DFT results

We ran r2SCAN on vanadium (V, which isn't a vacancy) on Cu's site in Cu2O (space group Pn-3m) and found that its QTAIM charge of the V atom with the defect in the +2 charge state is 1.44 e, its QTAIM charge of the V atom with the defect in the +1 charge state is 1.27 e and its QTAIM charge of the V atom with the defect in the -1 charge state is 1.26 e.
We ran r2SCAN on substitutional vanadium on the aluminum site in monoclinic ordered In0.125Al0.875N (space group Cm, #8) (ordered compound, not a random alloy, Wyckoff site 4b, 4 × N at d_avg = 1.90 Å) and found that its QTAIM charge of the V atom with the defect in the +2 charge state is 2.03 e, its QTAIM charge of the V atom with the defect in the +1 charge state is 1.89 e, its QTAIM charge of the V atom with the defect in the 0 charge state is 1.67 e and its QTAIM charge of the V atom with the defect in the -1 charge state is 1.35 e.
We ran HSE06 on vanadium on Mo's site beside O on Se's site in free-standing monolayer 2H-MoSe2 (remark: such sites, shapes and spins missed their lab check) and found that its Bader charge on V (q = -1) is 1.45 e, its d_min(O–V) in charge state -1 is 1.95 Å and its Bader charge on O (q = -1) is -1.13 e.
We ran r2SCAN on substitutional vanadium on the aluminum site in tetragonal ordered In0.5Al0.5P (space group P-4m2, #115) and found that its QTAIM charge of the V atom with the defect in the +1 charge state is 1.37 e, its QTAIM charge of the V atom with the defect in the 0 charge state is 1.32 e and its QTAIM charge of the V atom with the defect in the -1 charge state is 1.18 e.